First-principles data

Bi2AgSe3Cl (P21/m), holes by r2SCAN + SOC (remark: The undoped crystal's own electrons and holes change the coefficient by 10 μV/K or more up to 10¹⁸ per cm³ at 600 K and up to 10¹⁹ at 900 K, and the second set's often at heavier doping and lower temperature too. Those values hang on the gap, and on giving electrons and holes the same relaxation time. r2SCAN usually makes a gap too narrow. HSE06 gives these bands a gap of 0.81 eV) -> thermopower at 900 K for a doping level of 1e+18 cm⁻³ 87 μV/K, thermopower at 900 K for a doping level of 1e+19 cm⁻³ 293 μV/K, thermopower at 900 K for a doping level of 1e+20 cm⁻³ 342 μV/K, thermopower at 900 K for a doping level of 1e+21 cm⁻³ 151 μV/K
CH8BeF4LiNO (P21/c) by r2SCAN+rVV10 -> theoretical minimum direct energy gap 6.63 eV
TiSn9O20 (C2/m), electrons by HSE06 + SOC -> thermopower at 900 K for a doping level of 1e+18 cm⁻³ -471 μV/K, thermopower at 900 K for a doping level of 1e+19 cm⁻³ -277 μV/K, thermopower at 900 K for a doping level of 1e+20 cm⁻³ -114 μV/K
CaMnGe (P4/nmm) by r²SCAN -> √⟨u²⟩ per Cartesian component for Ca at 298 K 0.094 angstrom, √⟨u²⟩ per Cartesian component for Mn at 298 K 0.087 angstrom, √⟨u²⟩ per Cartesian component for Ge at 298 K 0.085 angstrom
MgCu2SiS4 (I-42m) by r²SCAN (remark: without LO-TO splitting) -> highest-frequency Γ mode without LO–TO splitting 503 cm⁻¹
ordered Hf0.5Ti0.5O2 (P1), holes by r2SCAN + SOC -> maximum PF/τ at 300 K 11 ×10¹⁰ W/(m K² s), maximum PF/τ at 600 K 23 ×10¹⁰ W/(m K² s), maximum PF/τ at 900 K 29 ×10¹⁰ W/(m K² s)
L12 ScAl3 (Pm-3m), holes by HSE06 + SOC -> thermopower at 300 K for a doping level of 1e+18 cm⁻³ 1 μV/K, thermopower at 300 K for a doping level of 1e+19 cm⁻³ 1 μV/K, thermopower at 300 K for a doping level of 1e+20 cm⁻³ 1 μV/K, thermopower at 300 K for a doping level of 1e+21 cm⁻³ 0 μV/K
TbCl2F (C2/c) by r²SCAN (remark: without LO-TO splitting) -> highest-frequency Γ mode without LO–TO splitting 481 cm⁻¹